Q: What does WC give for YAgSeS (space group Cm) (remark: doubtful: it includes the strain energy of another functional's geometry)?
A: The formation energy from the elements is -1.28 eV atom⁻¹.

Task: estimate the PBEsol result for Co₂Fe₇ (space group P3̄1m).
Answer: formation energy from the elements 0.07 eV atom⁻¹

Q: What does BEEF-vdW give for BaLu₃ (space group P4/mmm)?
A: The formation energy from the elements is 0.20 eV atom⁻¹.

Q: What does LDA give for Zn₂Pb₃S₃Se₂ (space group R3̄m) (remark: doubtful: it includes the strain energy of another functional's geometry)?
A: The formation energy from the elements is -0.50 eV atom⁻¹.

Q: What does rVV10 give for ordered AlTe₀.₇₅S₀.₂₅ (space group Cm)?
A: The formation energy from the elements is -0.50 eV atom⁻¹.

Q: What does r2SCAN+SOC give for Ta3V3N4 (space group P4mm)?
A: The formation energy from the elements is -1.07 eV atom⁻¹.

Task: estimate the vdW-DF3-opt1 result for In3Al2As2Bi3 (space group Imm2).
Answer: formation energy from the elements -0.03 eV atom⁻¹

Q: What does LDA give for HfNi2Cu (space group I4/mmm)?
A: The formation energy from the elements is -0.41 eV atom⁻¹.

Task: estimate the LDA result for TaV3Pd4 (space group I4mm) (remark: doubtful: it includes the strain energy of another functional's geometry).
Answer: formation energy from the elements -0.19 eV atom⁻¹

Q: What does LDA give for WO3 (space group Pbcm) (remark: doubtful: it includes the strain energy of another functional's geometry)?
A: The formation energy from the elements is -2.53 eV atom⁻¹.
Experiment gives WO3 (yellow, P21/c) a formation enthalpy of -200.8 kcal/mol (298 K).

Task: estimate the r²SCAN result for Ga2BAlN3As (space group Pm).
Answer: formation energy from the elements -0.64 eV atom⁻¹

Task: estimate the r²SCAN result for Rh2Fe3 (space group I4/mmm).
Answer: formation energy from the elements -0.21 eV atom⁻¹

Task: estimate the PET-OMat-S (machine-learned potential) result for Ir2AgAuSn8 (space group I4/mmm).
Answer: formation energy from the elements -0.16 eV atom⁻¹

Q: What does PET-MAD-S 1.6 (machine-learned potential) give for SrAu₂ZnSn (space group I4̄m2)?
A: The formation energy from the elements is -0.56 eV atom⁻¹.

Task: estimate the HSE06 result for ScPt₂Zn₃ (space group P6/mmm).
Answer: formation energy from the elements -0.78 eV atom⁻¹

Task: estimate the vdW-DF-C09 result for MgZrGa₂ (space group P4/mmm).
Answer: formation energy from the elements -0.48 eV atom⁻¹

Q: What does MACE-MPA-0 (machine-learned potential) give for IrPdGe4 (space group P4/mmm)?
A: The formation energy from the elements is -0.22 eV atom⁻¹.

Q: What does r2SCAN+SOC give for In2Ga2SeS3 (space group Pm)?
A: The formation energy from the elements is -0.60 eV atom⁻¹.

Q: What does r²SCAN give for KRhSSe (space group R3m)?
A: The formation energy from the elements is -0.89 eV atom⁻¹.

Task: estimate the PBEsol result for ScTiAl₆ (space group P6̄m2).
Answer: formation energy from the elements -0.37 eV atom⁻¹

Q: What does HSE06 give for Ba2ZrS2Te2 (space group I4/mmm) (remark: doubtful: it includes the strain energy of another functional's geometry)?
A: The formation energy from the elements is -1.94 eV atom⁻¹.

Q: What does r²SCAN give for ordered MoGe₀.₅Si₁.₅ (space group Amm2)?
A: The formation energy from the elements is -0.36 eV atom⁻¹.

Q: What does HSE06 give for Cu₅AuIn₂ (space group I4/mmm) (remark: doubtful: it includes the strain energy of another functional's geometry)?
A: The formation energy from the elements is -0.06 eV atom⁻¹.

Q: What does PET-MAD-S 1.6 (machine-learned potential) give for Sn₃Hg₂PbS₆ (space group P3̄1m)?
A: The formation energy from the elements is -0.32 eV atom⁻¹.

Q: What does PBEsol give for YZrInGa (space group P4mm)?
A: The formation energy from the elements is -0.50 eV atom⁻¹.

Q: What does HSE06 give for AgIn₂PS₂ (space group I4̄m2) (remark: doubtful: it includes the strain energy of another functional's geometry)?
A: The formation energy from the elements is -0.46 eV atom⁻¹.

Q: What does AM05 give for Li₂AlBSe₄ (space group I4̄)?
A: The formation energy from the elements is -0.82 eV atom⁻¹.

Task: estimate the SCAN result for ordered Mg₀.₆Zn₀.₄Se (space group I4̄m2).
Answer: formation energy from the elements -1.17 eV atom⁻¹

Task: estimate the rVV10 result for ordered GeS₀.₅SeTe₀.₅ (space group P3m1).
Answer: formation energy from the elements -0.08 eV atom⁻¹

Task: estimate the PBEsol result for BaZnF₄ (space group Cmcm).
Answer: formation energy from the elements -3.09 eV atom⁻¹

Q: What does WC give for Pb5S4Te (space group R-3m) (remark: doubtful: it includes the strain energy of another functional's geometry)?
A: The formation energy from the elements is -0.57 eV atom⁻¹.

Task: estimate the PBEsol result for In₅AlP₅As (space group P3m1).
Answer: formation energy from the elements -0.25 eV atom⁻¹